Computed values

crystal & case & theory & N-H distance at the transition state (a bond that the reaction forms) [Å] & scissile Ge–H bond length in the transition structure [Å] & ν$_{imag}$(TS) (lower bound) [1/cm] \\
\hline
(111)-oriented germanium in which every top surface atom carries one H atom & etch step (*Ge)3GeH + NF2(g) → (*Ge)3Ge• + NHF2(g) (NF2• taking H), 1.25 nm² cell & r2SCAN+rVV10 & 1.48 & 1.67 & 935 \\